## 4-layer GaSe slab in the AbbA/BccB/CbbC/BaaB stacking order, stacking listed bottom to top, anions in uppercase
optB86b-vdW results
remark: not checked against measurements
unit-cell parameter frozen at the single-layer value: 3.773 Å
Δφ (electrostatic potential in vacuum, above minus below): -47.6 mV
vertical 2D polarization (up is positive): -0.421 pC/m